Sc3Ru4Sn (P4/mmm), (112) surface | r²SCAN | work function φ 4.3 eV
Be$_2$PN$_3$ (Cmc2$_1$) | G₀W₀@r2SCAN | minimum vertical band gap from one-shot GW with spin-orbit coupling 7.33 eV | calculated ΔE$_g$ (direct minus fundamental, SOC-corrected G0W0) 0.14 eV
kyanite-type Al2GeO5 (P-1) | r2SCAN for the defects, against the other code's G0W0 band edges | p-type limit of E$_F$ − E$_V$(G0W0) 2.83 eV | E$_{CBM}$(G0W0) − E$_F$ at the n-type doping limit 2.30 eV
Hf$_8$ReOs$_7$ (Pm$\bar{3}$m) | r²SCAN | formation enthalpy -0.7 eV/atom
GaCr12N6 (R-3) | PBEsol | volume per atom 9 A^3/atom
ZrIr2CdBi2 (I-42d) | r2SCAN+rVV10 | B$_0$ 125 GPa
TiTaO$_4$ (Pc) | r2SCAN+U | formation enthalpy -3.2 eV/atom
CuNbW₂Te₆ (Cmc2₁, No. 36), temperature: 600, bands: hse06, carriers: holes, doping: 19 | AMSET without the carriers' screening of phonons (r2SCAN's bands fitted to HSE06's, with spin-orbit coupling) | hole mobility at 600 K (AMSET) 139 cm² V⁻¹ s⁻¹ | hole mobility μ$_h$ at 600 K along the second-highest-mobility axis (AMSET) 169 cm² V⁻¹ s⁻¹ | relative contribution of polar optical phonons to hole scattering in the pure crystal at 600 K 76 % | intrinsic hole–polar-phonon scattering rate at 600 K 13.4 per ps | AMSET carrier mobility at a p-type doping level of 10¹⁹ cm⁻³ and T = 600 K 91 cm² V⁻¹ s⁻¹ | AMSET electrical conductivity at 600 K for a hole concentration of 10¹⁹ cm⁻³ 145 S/cm
Rb4ThSe8 (I-4) | r2SCAN+rVV10 | calculated density 3.96 g/cm^3 | energy relative to competing phases 77 meV per atom | energy of cohesion 3.56 eV/atom
cristobalite-type BPO$_4$ (I$\bar{4}$), temperature: 300 | Boltzmann equation in PET-MAD, on a structure that the potential relaxed and DFT didn't | direction-averaged lattice thermal conductivity at 300 K from the phonon BTE with a machine-learning interatomic potential 45.35 W/(m·K) | phonon thermal conductivity in the direction of highest conductivity at 300 K from Boltzmann transport calculations with an ML potential 47.71 W/(m·K) | LTC in the most thermally resistive direction at 300 K from the phonon Boltzmann equation with MLIP force constants 40.64 W/(m·K) | κ$_L$,max/κ$_L$,min at 300 K (MLIP, BTE) 1.17 | mean phonon thermal conductivity κ$_{ph}$ at 300 K for isotopically pure material (Boltzmann transport, machine-learned force field) 45.56 W/(m·K) | mean relative phonon linewidth at 300 K (BTE, machine-learning potential) 0.73 %
KTmSe$_2$ (R$\bar{3}$m) | r2SCAN+rVV10 | formation enthalpy -2.0 eV/atom
MnCu$_3$ (I4/mmm) | r²SCAN | modulus of rigidity (G) 61 GPa | modulus of elasticity 159 GPa
ScIr3Si7 (R-3c) | r2SCAN, quasi-harmonic to first order | r2SCAN-calculated average linear thermal expansivity at T = 300 K 6.7 ppm/°C | r²SCAN mean coefficient of linear thermal expansion (CLTE) between 300 and 1000 K 7.3 ppm/°C | Grüneisen γ (300 K, r²SCAN) 1.58 | α$_V$ B$_T$ (300 K, r²SCAN) 3.83 MPa/K
ScW2B6 (R-3m) | r²SCAN | volume per atom 9 A^3/atom
NH$_4$In$_4$I$_5$ (P$\bar{4}$) | r2SCAN+rVV10 | formation enthalpy -0.5 eV/atom
NaBi$_3$S$_5$ (C2/m) | r2SCAN+rVV10 | volume per atom 26 A^3/atom